Computed values

## polar Pca2₁ ZrO2 containing Gd on 6.25% of cation sites together with compensating O-site vacancies on 1.56% of O sites, (111)-oriented film at -1% biaxial strain, single Zr30Gd2O63 special quasirandom structure
r2SCAN results
remark: not checked against measurements
⟨ε^S⟩, static relative permittivity: 27.0
out-of-plane static dielectric constant at fixed strain: 26.4
mean optical dielectric constant: 4.96
εa at fixed strain (static, long axis): 21.3
static relative permittivity εr along the b axis at constant strain: 27.4
clamped static relative permittivity along the polar axis c: 32.4

## adlayer of TiCp on Al-terminated γ-TiAl(110), cell cross-section 1.83 nm^2
rev-vdW-DF2 results
work function at a coverage of 2.7 per nm²: 3.92 eV
average Bader charge per adsorbate at a coverage of 2.7 nm⁻²: 0.38 e

## HfO2 (Pca21), Ag on Hf's site
HSE06 results
nearest-neighbour Ag–O distance, charge state -2: 2.08 Å
distance of the Ag atom from the lattice site, charge -2: 0.18 Å
nearest-neighbour Ag–O distance, charge state -3: 2.18 Å
distance of the Ag atom from the lattice site, charge -3: 0.10 Å

## gas-phase electron-impact dissociative ionization CrO2H2 + e⁻ → Cr(O)H2⁺ (rearranged) + O + 2e⁻
B2GP-PLYP-D3(BJ)//ωB97X-D3(BJ) results
remark: not checked against measurements; the double hybrid and the other functionals disagree; spin-contaminated
0 K thermochemical threshold energy: 14.87 eV

## gaseous ZrCl4(NH3)⁻, doublet, anion of: amminetetrachlorozirconium
ωB97X-D3(BJ) results
widest Cl–Zr–N angle: 171 degrees

## a-Al2O3 slab with 7.2 OH per nm² following Mo(C6H6)2 → Mo(C6H6)(ads) + C6H6(g), reaction Mo(C6H6)* + H2 → Mo(H2)* + C6H6 (with the co-reactant's H-H bond parted), supercell area 1.11 nm², p_gas = 10 Pa
transition-state theory on optB88-vdW//r2SCAN+rVV10 results
remark: not checked against measurements; a higher saddle may lie on the way; a lower path may exist; a spin crossing wasn't calculated; an upper limit; its electronic state is in doubt; one patch of a glass that a learned potential made; the adsorbed product is no minimum; the precursor's own reaction is doubtful; the products lie above the transition state; the slab has a lower form
log10(r_net / s⁻¹) per site at 150 °C, competing reactions neglected: -9.4
log10(r_net / s⁻¹) per site at 250 °C, competing reactions neglected: -6.1
log10(r_net / s⁻¹) per site at 350 °C, competing reactions neglected: -3.9
log10(r_net / s⁻¹) per site at 450 °C, competing reactions neglected: -2.3

## gas-phase dissociative electron attachment e⁻ + CH3C≡CH → CH3CC + H⁻, parent molecule: propyne
ωB97M-V//ωB97X-D3(BJ) results
remark: not checked against measurements
0 K thermochemical threshold energy: 5.06 eV

## amorphous In-Ga-Zn-O (In:Ga:Zn = 3:1:2), O atom (bonded to 1 In, 1 Ga and 2 Zn; 3.42 Å from the defect) at an O vacancy (charge +2; the missing O was bonded to 1 In, 1 Ga and 2 Zn; nearest metals Zn at 2.3 Å, In at 2.7 Å, Zn at 2.7 Å, Ga at 2.9 Å and Ga at 3.3 Å)
HSE06 on r2SCAN geometries results
remark: such values missed their lab check; a learned potential made the glass
NQCC C_Q for ¹⁷O: -2.65 MHz